DFT results

| crystal | space group | method | result |
|---|---|---|---|
| Hf2ZrNi4P4 | Pm | DFT (r2SCAN) | ⟨V_Bader⟩(Hf) 12.7 Å3; ⟨V_Bader⟩(Zr) 12.7 Å3; ⟨V_Bader⟩(Ni) 12.1 Å3; ⟨V_Bader⟩(P) 18.3 Å3 |
| La2Rh4Sn3Sb | P-4m2 | DFT (r2SCAN) | Sb 5p electron count per atom (filled states) 3.2; occupied Sb 5p band centre relative to E_F -3.81 eV |